First-principles data

According to r2SCAN, Ta substituting for Ga in zinc-blende GaSb (F-43m) (6.25% Ta) has a total spin magnetic moment of the cell of 2 μ_B and a maximum atom-resolved spin moment of 1.214 μ_B.
According to vdW-DF-cx, CoNi2Cu2 (P-3m1) has a density of states N(E) averaged over approximately EF ± 0.2 eV of 0.967 states/eV per atom, a spin polarization around the Fermi energy of -63.89 % and a maximum atom-resolved spin moment of 1.656 μ_B.